First-principles data

formula	space group	system	functional	remark	result
CoPt6In	P4/mmm	+0.5% biaxial strain in the (001) plane	PBEsol	not the ground state	strain-induced change in total energy 0.683 meV per atom; average in-plane normal stress (+ tensile, − compressive) 1.271 GPa
K2MnCl4Br2	I4/mmm	+2.4% uniaxial strain along [001]	MACE-MPA-0 (machine-learned potential)	-	strain-induced change in total energy 0.644 meV per atom; applied uniaxial stress (σ > 0 for tension) 0.310 GPa
monoclinic Ba2Au2Zn	C2/m, no. 12	+0.8% biaxial strain in the (001) plane	PET-OMAD-S (machine-learned potential)	-	strain-induced change in total energy 0.633 meV per atom; average in-plane normal stress (+ tensile, − compressive) 0.430 GPa
monoclinic FeCo3Pt	P21/m, no. 11	-1.5% biaxial strain in the (001) plane	EAM (force field)	-	strain-induced change in total energy 2.425 meV per atom; average in-plane normal stress (+ tensile, − compressive) -2.361 GPa
Sc4CoCu3	P4/mmm	-2.4% biaxial strain in the (001) plane	MACE-MPA-0 (machine-learned potential)	-	strain-induced change in total energy 9.012 meV per atom; average in-plane normal stress (+ tensile, − compressive) -3.586 GPa
monoclinic Ba2SrIn2As4	C2/m, no. 12	+0.8% biaxial strain in the (001) plane	PET-OMat-S (machine-learned potential)	-	strain-induced change in total energy 0.785 meV per atom; average in-plane normal stress (+ tensile, − compressive) 0.500 GPa
monoclinic Ba2LaNbO6	C2/m, no. 12	+1.5% shear strain between [010] and [100]	PBEsol	-	strain-induced change in total energy 0.303 meV per atom; stress in shear 0.415 GPa
Y3ScPt4Ag4	Cm	+3.6% uniaxial strain along [100], other dimensions held	PET-MAD-S 1.6 (machine-learned potential)	-	strain-induced change in total energy 11.16 meV per atom; applied uniaxial stress (σ > 0 for tension) 4.854 GPa